Computed values

When HfP2Se6 in C2 is calculated with r2SCAN+rVV10, the magnetic moment is 0.00 μB/atom.